Calculated properties

Task: estimate the r²SCAN ΔSCF result for an O atom (neighbours Ga at 1.88 Å (which has 4 O), Ga at 2.09 Å (5 O), In at 2.15 Å (5 O)) in amorphous phase of In-Ga-Zn-O with 3:1:1 cation stoichiometry (no defects, quench #6) (remark: not checked against measurements; a learned potential made the glass).
Answer: ΔE$_{B}$(O 1s) with respect to the pristine-film O average -0.33 eV

Q: What does LAK ΔSCF on r²SCAN geometries give for an O atom (neighbours Zn at 1.92 Å (which has 3 O), Zn at 1.99 Å (4 O), Zn at 2.00 Å (4 O), Zn at 2.06 Å (3 O); 2.91 Å from the defect) at an O vacancy holding two H (charge 0; as two H on metals; the missing O was bonded to 2 Ga and 1 Zn; nearest metals Ga at 1.8 Å, Zn at 2.0 Å, Ga at 2.8 Å, Zn at 3.2 Å and Zn at 3.3 Å) in gallium zinc oxide (amorphous, 1 Ga per 5 Zn) (remark: not checked against measurements; a learned potential made the glass; includes a lasting rearrangement of the glass)?
A: The ΔE$_{B}$(O 1s) with respect to the pristine-film O average is 0.61 eV.

Q: What does HSE06 ΔSCF give for an added O atom (bonded to 1 H at 0.96 Å and 1 Si at 1.63 Å with an angle of 115°; 4.0 Å into the amorphous Si4O5N2 from the interface) at a Si dangling bond (backed by two N and one O) with added OH (charge 0; 4.2 Å into the amorphous Si4O5N2 from the interface) in a stack of Si$_{4}$O$_{5}$N$_{2}$-covered Si(001) (remark: atoms' shifts narrowly missed their lab check; one small model of the interface)?
A: The ΔE$_{B}$(O 1s) referenced to the average line position inside the a-Si$_{4}$O$_{5}$N$_{2}$ layer without the defect is -0.04 eV.

Task: estimate the r²SCAN ΔSCF on HSE06 geometries result for an O atom (bonded to 2 Si at 1.65 to 1.66 Å with an angle of 160°; 2.7 Å from the defect's centre; 2.4 Å into the amorphous SiO2 from the Si0.75Ge0.25/SiO2 interface at the channel's upper face) at a Si dangling bond (backed by one Ge, one O and one Si) with added OH (charge 0; 0.2 Å into the amorphous SiO2 from the Si0.75Ge0.25/SiO2 interface at the channel's upper face) in a stack of HfO$_{2}$/SiO$_{2}$ on s-Si$_{0.75}$Ge$_{0.25}$(001) (pseudomorphic to Si) (remark: atoms' shifts narrowly missed their lab check; one small model of the interface; the alloy is an ordered stand-in).
Answer: defect-induced shift in the O 1s binding energy of the same atom 0.21 eV

Task: estimate the r²SCAN ΔSCF result for a pair made of substitutional Li on the Ga site and substitutional O on the N site (Li$_{\mathrm{Ga}}$–O$_{\mathrm{N}}$) in gallium(III) nitride (charge -1, atom: O with 3 Ga at 1.94 to 1.95 Å and 1 Li at 2.12 Å, part of the defect) (remark: such values missed their lab check).
Answer: O 1s XPS chemical shift vs. O on the N site (q = +1) -1.27 eV, initial-state O 1s binding-energy shift with respect to the O_N defect with charge +1 -1.51 eV and O 1s XPS shift due to final-state effects (referenced to oxygen substituting for nitrogen in the +1 charge state) 0.24 eV

Task: estimate the r²SCAN ΔSCF result for an O atom (of a hydroxyl; neighbours Ga at 1.86 Å (which has 4 O), Ga at 1.95 Å (5 O); H at 1.009 Å; 1.01 Å from the defect) at interstitial H (charge +1; as a hydroxyl; nearest metals Ga at 2.4 Å, Ga at 2.4 Å, Ga at 2.6 Å, Ga at 2.7 Å and Ga at 3.4 Å) in a-Ga$_{2}$O$_{3}$ (remark: a learned potential made the glass; without the cell's charged background, about 0.2 eV higher per unit of positive charge).
Answer: ΔE$_{B}$(O 1s) with respect to the pristine-film O average 1.43 eV

Q: What does r²SCAN ΔSCF give for an O atom (bonded to 3 Hf at 2.11 to 2.25 Å and 1 Ta at 2.23 Å; 3.8 Å from the defect's centre; 2.2 Å into the monoclinic HfO2(001) from the electrode's outer plane) at an O vacancy (2.1 Å into the monoclinic HfO2(001) from the electrode's outer plane) in a stack of m-phase HfO$_{2}$(001) contacted on both sides by TaC(001) (remark: atoms' shifts narrowly missed their lab check; one small model of the interface; the stack has a lower, rebuilt form; atoms move off their sites; the shift's zero is unsure by a few tenths of an eV)?
A: The O 1s binding energy shift referenced to the average in defect-free monoclinic HfO$_{2}$(001) at 3–5.5 Å from the metal is -0.38 eV.

Task: estimate the PBEsol ΔSCF on HSE06 geometries result for an O atom (bonded to 4 Hf at 2.08 to 2.22 Å; 2.6 Å from the defect's centre; 2.4 Å into the monoclinic HfO2 from the interface) at an O vacancy (charge -2; 3.4 Å into the monoclinic HfO2 from the interface) in a stack of monoclinic HfO2(001) on amorphous SiO2 (remark: atoms' shifts narrowly missed their lab check; one small model of the interface).
Answer: O 1s core-electron binding energy (CEBE) minus its mean inside the monoclinic HfO$_{2}$ without the defect 0.01 eV, O 1s core-level shift in the initial-state approximation, referenced to the average over interior sites of defect-free m-HfO$_{2}$ 0.00 eV and final-state (screening) contribution to the O 1s binding-energy shift with respect to the mean peak position inside the monoclinic HfO$_{2}$ without the defect 0.01 eV

Q: What does HSE06 ΔSCF give for an O atom (bonded to 2 Ga at 1.85 to 1.90 Å and 1 Al at 1.89 Å; 1.9 Å from the defect's centre; 0.1 Å into the amorphous Al2O3 from the interface) at a Ga dangling bond (backed by two As and one O) (charge +1; 1.1 Å into the GaAs from the interface) in a stack of Al$_{2}$O$_{3}$/Ga-terminated GaAs(001) (remark: atoms' shifts narrowly missed their lab check; one small model of the interface)?
A: The defect-induced shift in the O 1s binding energy of the same atom is 0.58 eV.

Q: What does LAK ΔSCF on r²SCAN geometries give for an O atom (neighbours Ga at 1.82 Å (which has 4 O), Zn at 1.91 Å (4 O), Zn at 1.98 Å (4 O); 3.44 Å from the defect) at an O vacancy holding two H (charge 0; as two H on metals; the missing O was bonded to 2 Ga and 1 Zn; nearest metals Ga at 1.8 Å, Ga at 1.9 Å, Zn at 2.4 Å, Zn at 2.6 Å and Ga at 3.4 Å) in gallium zinc oxide (amorphous, 1 Ga per 1 Zn) (remark: not checked against measurements; a learned potential made the glass; includes a lasting rearrangement of the glass)?
A: The ΔE$_{B}$(O 1s) with respect to the pristine-film O average is -0.48 eV.

Task: estimate the r²SCAN ΔSCF on HSE06 geometries result for an O atom (bonded to 3 Al at 1.77 to 1.92 Å; 3.2 Å from the defect's centre; 3.2 Å into the amorphous Al2O3 from the interface) at an O vacancy with added H (charge +1; 0.9 Å into the amorphous Al2O3 from the interface) in a stack of a-Al$_{2}$O$_{3}$/($\bar{2}$01) β-Ga$_{2}$O$_{3}$ heterostructure (remark: atoms' shifts narrowly missed their lab check; one small model of the interface; the glass has partly ordered).
Answer: defect-induced shift in the O 1s binding energy of the same atom 0.64 eV

Task: estimate the r²SCAN ΔSCF result for an O atom (bonded to 3 Zr at 2.10 to 2.17 Å; 3.0 Å into the amorphous ZrO2 from the electrode's outer plane) in a stack of Pt(111)/amorphous ZrO$_{2}$/Pt(111) stack (remark: atoms' shifts narrowly missed their lab check; one small model of the interface; the shift's zero is unsure by a few tenths of an eV).
Answer: O 1s binding energy shift relative to the average in amorphous ZrO$_{2}$ at 3 to 5.5 Å from the metal 0.24 eV

Task: estimate the HSE06 ΔSCF result for an O atom (bonded to 2 Al at 1.77 to 1.79 Å and 1 In at 2.09 Å; bonded to the added In; 0.1 Å into the amorphous Al2O3 from the interface) at In on Al's site (charge 0; 0.9 Å into the amorphous Al2O3 from the interface) in a stack of Al$_{2}$O$_{3}$ on InGaZn$_{4}$O$_{7}$ (both amorphous) (remark: atoms' shifts narrowly missed their lab check; one small model of the interface).
Answer: defect-induced shift in the O 1s binding energy of the same atom -0.42 eV

Q: What does RPBE ΔSCF on r²SCAN+rVV10 geometries give for an O atom (in CO; bonded to C) of reacted Fe(CO)5 (split into C4FeO4 (on Cu) and CO (on Cu)) on adsorbate-free Cu(111) (adsorption density 1.14 nm⁻²) (remark: not checked against measurements; other products may be lower)?
A: The ΔE$_{B}$(O 1s) + Φ(adsorbate-free surface), relative to the average over 5 O bonded to C in gaseous Fe(CO)$_{5}$ is -3.88 eV.

Q: What does HSE06 ΔSCF give for an O atom (bonded to 1 Si at 1.66 Å, 1 Al at 1.84 Å and 1 Zr at 2.24 Å; bonded to the added Al; 0.1 Å into the orthorhombic Hf0.5Zr0.5O2 from the interface) at an O vacancy with 2 Al in place of Zr and Hf beside it (charge 0; 1.2 Å into the orthorhombic Hf0.5Zr0.5O2 from the interface) in a stack of orthorhombic Hf$_{0.5}$Zr$_{0.5}$O$_{2}$(100) slab supported on non-crystalline SiO$_{2}$ (remark: atoms' shifts narrowly missed their lab check; one small model of the interface; the alloy is an ordered stand-in)?
A: The O 1s core-level binding energy shift, referenced to the mean line inside orthorhombic Hf$_{0.5}$Zr$_{0.5}$O$_{2}$ without the defect is 1.27 eV.

Task: estimate the HSE06 ΔSCF result for an O atom (bonded to 1 Zn at 1.90 Å, 1 Mg at 1.96 Å and 1 In at 2.07 Å; bonded to the added Mg; 2.1 Å into the amorphous InGaZnO4 from the interface) at Mg on Ga's site with added H (charge 0; 3.3 Å into the amorphous InGaZnO4 from the interface) in a stack of bilayer model 2 of a-SiO$_{2}$ on top of a-InGaZnO$_{4}$ (remark: atoms' shifts narrowly missed their lab check; one small model of the interface).
Answer: ΔE$_{B}$(O 1s) referenced to the average line position inside the a-InGaZnO$_{4}$ layer without the defect -0.57 eV